First-principles data

According to HSE06, Ca₂TlIO₆ (space group R3) has a lowest optical phonon at the zone centre (negative if imaginary) of 66.45 cm⁻¹.
At the PBEsol level, CuNbO3 (space group C2/m) (-3% biaxial strain in the (100) plane) shows a lowest optical phonon at the zone centre (negative if imaginary) of 37.86 cm⁻¹.
According to HSEsol, CaTiF₆ (space group Fm-3m) has a lowest optical phonon at the zone centre (negative if imaginary) of 24.50 cm⁻¹.
At the PET-OMAD-S (machine-learned potential) level, ScAgS₂ (space group P-3m1) shows a lowest optical phonon at the zone centre (negative if imaginary) of 52.66 cm⁻¹.
At the SevenNet-l3i5 (machine-learned potential) level, SnGe₂O₆ (space group P-31m) shows a lowest optical phonon at the zone centre (negative if imaginary) of 159.1 cm⁻¹.
At the MACE-MPA-0 (machine-learned potential) level, LaCuAl₂Ga (space group I4mm) (under biaxial strain of -3% in the (001) plane) shows a lowest optical phonon at the zone centre (negative if imaginary) of 109.9 cm⁻¹.
According to SevenNet-0 (machine-learned potential), YSc₂InN₄ (space group Pmm2) has a lowest optical phonon at the zone centre (negative if imaginary) of 108.6 cm⁻¹.
At the MACE-MPA-0 (machine-learned potential) level, Ag₂LaCu (space group F-43m) shows a lowest optical phonon at the zone centre (negative if imaginary) of 56.35 cm⁻¹.
At the HISS+SOC level, LaYCN₂O₂ (space group P3m1) (at 5 gigapascals) shows a lowest optical phonon at the zone centre (negative if imaginary) of 109.1 cm⁻¹.
According to PET-OMat-S (machine-learned potential), ScAl₂B₆ (space group P6/mmm) has a lowest optical phonon at the zone centre (negative if imaginary) of 182.9 cm⁻¹.
According to r²SCAN, SiN2 (space group Pa-3) (+1.5% uniaxial strain along [110], other dimensions held) has a lowest optical phonon at the zone centre (negative if imaginary) of 411.4 cm⁻¹, a mean electronic relative permittivity of 5.248 and a long-wavelength refractive index (mean over directions) of 2.291.
According to PET-OMat-S (machine-learned potential), Ag2Cu3Zn (space group P4/mmm) has a lowest optical phonon at the zone centre (negative if imaginary) of 77.06 cm⁻¹.